According to r2SCAN shifted to the HSE06 gap, RbAlTi3O8 (Cm) has a refractive index at 589 nm nearly normal to the bc plane of 2.12, a refractive index (589 nm, 9° from c) of 2.15 and a refractive index for 589 nm light polarised parallel to the b-axis of 2.27.